Computed values

DFT-PBEsol predicts that diffusion of the interstitial C along the Σ3 (111)[1-10] symmetric tilt grain boundary in CsCl-type RhAl (remark: not checked against measurements) has a defect segregation energy with respect to bulk RhAl (negative = bound) of -2.14 eV.